Q: What does DFT-r2SCAN give for Ag2ScAsSe4 (space group Imma)?
A: The As–Se nearest-neighbor distance is 2.72 Å, the Sc–Se nearest-neighbor distance is 2.72 Å and the Ag–Se nearest-neighbor distance is 2.84 Å.

Task: estimate the DFT-r2SCAN result for Sc4Ru3Ag (space group P4/mmm).
Answer: optical dielectric constant (real part, 633 nm) -3.5 and dielectric loss factor ε″ at 633 nm wavelength 16